Simulation summary

Formula  Case  Functional  Zero-phonon line (ZPL) for electron capture at q = +1 [eV]  Reorganization energy for electron capture by the q = +1 defect [eV]  Average phonon energy for electron capture in charge state +1 [meV]  Lower-bound estimate of the Huang–Rhys parameter S for electron trapping in charge state +1  Classical electron capture barrier ΔEb (initial charge +1) [eV]  Emission peak energy for radiative electron capture in charge state +1 [eV]
β-SiC  substitutional Ru on the Si site  HSE06 hybrid DFT  1.43  0.24  91  2.7  1.46  1.19